Task: estimate the HSE06 result for Ru replacing Fe in tetragonal La2FeIr3P4 [P-4m2, no. 115] (1/4 substitution).
Answer: density of states within about 0.4 eV of the Fermi level 0.297 states/eV per atom

Q: What does HSE06 give for the (100) surface of tetragonal Ba2Cu3Se2O2 [I4/mmm, no. 139] (6.0 Å slab) (remark: doubtful)?
A: The work function is 4.10 eV.

Q: What does r2SCAN+SOC give for TaSn [P213]?
A: The volume is 19.9 Å³ per atom.

Task: estimate the r2SCAN result for rock-salt InP [Fm-3m].
Answer: density of states within about 0.4 eV of the Fermi level 0.454 states/eV per atom